Crystal & System & Method & Remark & Arrhenius Ea of defect diffusivity D, charge +2, 100–400 °C [eV] & log10 of the frequency factor D0 for diffusion in cm²/s, charge +2, 100–400 °C \\
\hline
oxygen vacancy (V_O) in low-density amorphous InGaZnO4 (ρ = 5.24 g/cm³) & realization no. 4 of the 168-atom cell & HISS + transition-state theory with r2SCAN prefactors & a learned potential made the glass; not checked against measurements & 1.92 & -2.4 \\